First-principles data

crystal  case  functional  remark  result
gaseous SnCp(OH)  name: (cyclopentadienyl)(hydroxo)tin  G0W0@ωB97X-D3(BJ)//ωB97X-D3(BJ)  not checked against measurements  binding energy of the occupied level numbered 2 from the HOMO, degenerate sets counted once 8.7 eV; binding energy of the occupied level numbered 3 from the HOMO, degenerate sets counted once 9.3 eV; binding energy of the occupied level numbered 4 from the HOMO, degenerate sets counted once 11.0 eV; binding energy of the occupied level numbered 5 from the HOMO, degenerate sets counted once 12.4 eV; binding energy of the occupied level numbered 6 from the HOMO, degenerate sets counted once 13.0 eV; binding energy of the occupied level numbered 7 from the HOMO, degenerate sets counted once 13.5 eV
B diffusion along the coincidence interface of Rh(111) with TiN(001)  matched at 16:11 surface cells, rotated by 4.3°, TiN strained by 2.4% and -0.8%  RPBE  the same calculation in r2SCAN missed its lab check; an idealized interface  Q along [-101] (formation + migration) 1.85 eV; Q along [1-21] (formation + migration) 1.85 eV; minimum activation energy over directions, referenced to bulk diffusion -0.20 eV; difference between grain-boundary and bulk activation energies plus segregation energy (lowest-barrier direction) -1.23 eV
PtSSe(S-Pt-Se)/HfS2 on sliding AbC AbC → AbC BcA, PtSSe on top and its atoms listed from the bottom  atomic planes listed from the bottom, A/B/C for anions, layers strained to share one in-plane unit cell  r²SCAN+rVV10  not checked against measurements  interlayer binding energy (AbC AbC stacking) 18.65 meV Å⁻²; sliding barrier out of AbC AbC stacking 27.85 meV per unit cell; sliding barrier per area out of AbC AbC stacking 2.459 meV Å⁻²; sliding barrier out of AbC BcA stacking 8.77 meV per unit cell; max. interlayer shear stress τ_max leaving AbC AbC stacking order 540 MPa
α-quartz SiO2(10-10) with 7.6 vicinal silanols per nm², after adsorbing 6.1 HCl per nm²  1.31 nm² cell  r²SCAN+rVV10  -  shift of the vacuum level from the unmodified surface, relative to the potential deep in the slab 0.72 eV